Simulation summary

InGa4PAs4 in Cm by PBEsol+D3 (remark: doubtful: it includes the strain energy of another functional's geometry) -> energy of formation -0.3 eV per atom
CsKSe3 in Cmc2_1, no. 36 by DFT-PBE -> bulk modulus 12 GPa
alpha-silicon nitride in P31c, no. 159, point defect Ge_N (site 2 of 4), 1 out of 16 by DFT-PBEsol -> lattice constant a 8.075 Å, lattice constant c 5.538 Å, mean distance from the doped site to its 3 nearest neighbours 2.168 Å, change in volume per atom 6.016 %
ZrMoS3Te in P3m1, no. 156 by DFT-PBE (remark: doubtful: it includes the strain energy of another functional's geometry) -> energy of formation -0.9 eV per atom
InGaS3 in R3c, no. 161 by DFT-PBE -> volume 21 Å³ per atom
La3ScGe3 in P-6m2, no. 187, point defect Mg_Sc, 1 out of 4 by DFT-r2SCAN -> substitution energy 0.0 eV
ordered Mg0.5Cd0.5Te(11-20) slab in R3m, no. 160, 7.0 Å slab by DFT-HSE06 -> ionization potential 6.0 eV
Hf4C3N in Pm-3m, no. 221, point defect Y_Hf (next to 4 C and 2 N), with 25% yttrium by LAK -> density of states within about 0.4 eV of the Fermi level 0.113 states/eV per atom
CoAl in R-3m, (10-10) surface, 4.6 Å film by DFT-PBEsol -> surface energy 1.8 J/m²
WRuIr2O8 in P2/m by DFT-PBEsol (remark: doubtful: it includes the strain energy of another functional's geometry) -> energy of mixing from WRu3O8 and WIr3O8 in the P2/m structure -6.418 meV/atom
Sc2Se2Te in I-4m2, (100) surface, 8.2 Å film by DFT-PBEsol -> mean distance to the nearest neighbour 2.601 Å, distance between the film's outermost nuclei 6.904 Å, shortest distance between two atoms 2.429 Å
Sr2AsH in P4/mmm, no. 123, neutral point defect V_H, 32-atom supercell by DFT-PBEsol -> density of states within about 0.4 eV of the Fermi level 0.138 states/eV per atom
Si2CGe in P3m1, no. 156, neutral point defect V_Ge (site 1 of 2), 32-atom supercell by DFT-PBEsol -> mean outward shift of the defect site's first shell of neighbours -0.492 Å, largest shift of a host atom 0.561 Å
HfZrS6 in Pm, sheet, 1 layer by PET-OMat-S+D3(BJ) (machine-learned potential) -> cleavage energy 0.4 J/m²
hexagonal Fe3Ge(0001) slab, 6.2 Å slab by DFT (LDA) (remark: doubtful: it includes the strain energy of another functional's geometry) -> surface energy 2.1 J/m²
α-boron, neutral point defect V_B (7-fold site), 48-atom supercell, referenced to the pure elements by DFT-r2SCAN -> defect formation energy 3.3 eV